Simulation summary

When Co5Ge2Si3 in C2/m is calculated with DFT (PBEsol), the formation energy is -0.35 eV per atom.
We ran DFT (r2SCAN) on Al3GaAs4 in P-43m (+4.5% (111) biaxial strain, out-of-plane dimension fixed) and found that its hole mass (harmonic mean over directions) is 0.178 m_e.